First-principles data

compound	case	functional	remark	result
NiAl(110)/Cl/NiAl(110) sandwich (CsCl-type NiAl, 12.1 Cl atoms per nm²)	from bottom to top, no twist between close-packed directions	r²SCAN + Landauer transport	this method missed its lab check on sharp joins of pure metals; an idealized interface; a lower structure may exist	specific resistance 71.4 fΩ m²; mean electron reflection probability 98.7 %; Landauer conductance per area 0.01382 ×10¹⁵ S/m²
Cu(OAc)⁺ + OAc⁻ channel in the electron-impact ion-pair dissociation of gas-phase Cu(OAc)₂	-	PBE0-D3(BJ)//ωB97X-D3(BJ)	not checked against measurements	thermochemical threshold energy at 0 K 8.88 eV
a vacancy of O at the 180° domain wall on (11-20) in R3c LiNbO3	the Y wall, charge +2, defect at (0.25, 0.625, 0.875) of the non-polar parent's rhombohedral cell, one defect per 82 Å² of wall	PBEsol on r²SCAN+rVV10 geometries	not checked against measurements; uncorrected for its images' field, which can attract the wall	barrier for the wall to step through the defect (easier direction) 0.196 eV; barrier for the wall to step through the defect (harder direction) 0.206 eV; highest overall climb for the wall to pass the defect (easier direction) 0.233 eV; highest overall climb for the wall to pass the defect (harder direction) 0.255 eV
clean strained-Si (001) surface (2×1, −3.0% in-plane strain)	reaction C (adatom) + Si (top layer) → C (top layer) + Si (adatom) (an adatom's exchange into the top layer), A = 2.22 nm² per surface cell	transition-state theory on RPBE//r²SCAN+rVV10	not checked against measurements	log10 of the rate constant of crossing the barrier in s⁻¹ (400 °C) 5.9; log10 of the rate constant of crossing the barrier in s⁻¹ (600 °C) 7.6; log10 of the rate constant of crossing the barrier in s⁻¹ (800 °C) 8.6; log10 of the rate constant of crossing the barrier in s⁻¹ (1000 °C) 9.3